With r²SCAN, we obtain for an O atom (bonded to 2 Ga and 1 Zn; 2.86 Å from the defect) at an O vacancy (charge 0; the missing O was bonded to 1 In, 1 Ga and 2 Zn; nearest metals Ga at 1.6 Å, Zn at 1.9 Å, Zn at 2.5 Å, In at 2.5 Å and Ga at 3.5 Å) in amorphous InGaZnO4 (cooled at 3 K/ps) (remark: not checked against measurements; a learned potential made the glass; with the core hole its sign may differ) a ΔEB(O 1s, initial state) with respect to the pristine-film O average of 0.08 eV and a change in the atom's initial-state O 1s binding energy on introducing the defect of -0.09 eV.